- Cd2MgS3 [P-3m1, No. 164]: DFT (LDA) volume 18.3 Å³ per atom